LiCaFeF6 (P-31c)
functional: r²SCAN+U
remark: the magnetic order is undecided
magnetization M: 0.00 μ_B/atom

Ga2RuO6 (Pbcn, No. 60)
functional: HSE06
remark: the magnetic order is undecided
magnetization M: 0.00 μ_B/atom

Sc2WN4 (Imma, No. 74)
functional: r2SCAN
magnetization M: 0.00 μ_B/atom

Sn4As2Se (Cmcm, No. 63)
functional: r²SCAN+rVV10
magnetization M: 0.00 μ_B/atom

Er2Mn3Al (R-3m, No. 166)
functional: r2SCAN
remark: 4f moments left out
magnetization M: 0.00 μ_B/atom

Tb4FeNi3C3 (Ama2, No. 40)
functional: r2SCAN
remark: 4f moments left out
magnetization M: 0.00 μ_B/atom

Zn3Mn5O8 (I-43m, No. 217)
functional: r²SCANh
magnetization M: 0.00 μ_B/atom

Ti5Mn4SnH4 (Cmmm, No. 65)
functional: r2SCAN
magnetization M: 0.58 μ_B/atom

GeS3 (I2_12_12_1, No. 24)
functional: r²SCAN+rVV10
magnetization M: 0.00 μ_B/atom

AuGeNbO5 (Pca2_1, No. 29)
functional: r²SCAN+rVV10
magnetization M: 0.00 μ_B/atom

Sc48AgZn7Ga8C16 (Fm-3m)
functional: r2SCAN
magnetization M: 0.04 μ_B/atom

FeScAlCrTe6 (P2_1/m, No. 11)
functional: r²SCAN+rVV10
magnetization M: 0.30 μ_B/atom

Mg2PdPt (I4/mmm)
functional: r2SCAN
magnetization M: 0.00 μ_B/atom

KAlBi (P2_1/m, No. 11)
functional: r2SCAN
magnetization M: 0.00 μ_B/atom

CuGaSi2 (P-3m1, No. 164)
functional: r2SCAN
magnetization M: 0.00 μ_B/atom

BeSnN2 (P2_1, No. 4)
functional: r²SCAN+rVV10
magnetization M: 0.00 μ_B/atom

Cu8In6RhSnO16 (R-3m, No. 166)
functional: r2SCAN
magnetization M: 0.00 μ_B/atom

AgInS2 (R3m)
functional: r2SCAN
magnetization M: 0.00 μ_B/atom

MgSn2Sb2 (C2, No. 5)
functional: r2SCAN
magnetization M: 0.00 μ_B/atom

MgSc3GeN5 (Pm, No. 6)
functional: r2SCAN
magnetization M: 0.01 μ_B/atom

Ga2V2S5 (R3m, No. 160)
functional: r2SCAN
magnetization M: 0.00 μ_B/atom

Ca2SiO4 (Cm, No. 8)
functional: r2SCAN
magnetization M: 0.00 μ_B/atom

Y2CuHfO6 (C2/c)
functional: r2SCAN
magnetization M: 0.00 μ_B/atom

AlPO4 (Fddd)
functional: r2SCAN
magnetization M: 0.00 μ_B/atom

AgCd2AlO4 (I-42m, No. 121)
functional: r2SCAN
magnetization M: 0.00 μ_B/atom

Sc4As3 (P4/nmm, No. 129)
functional: r²SCAN+rVV10
remark: the magnetic order is undecided
magnetization M: 0.07 μ_B/atom

Heusler TiMnCo2
functional: r2SCAN
magnetization M: 1.25 μ_B/atom

ZnFeO2 (P-4m2, No. 115)
functional: r²SCAN+U
magnetization M: 0.00 μ_B/atom

Al2BiSb (P2)
functional: r²SCAN+rVV10
magnetization M: 0.00 μ_B/atom

HfMnZn2 (P2_1, No. 4)
functional: r2SCAN
magnetization M: 0.70 μ_B/atom

Nd2V3O10 (I4/mmm)
functional: r2SCAN
remark: 4f moments left out; the magnetic order is undecided
magnetization M: 0.04 μ_B/atom

Li3NbO4 (I-43m, No. 217)
functional: r2SCAN
magnetization M: 0.00 μ_B/atom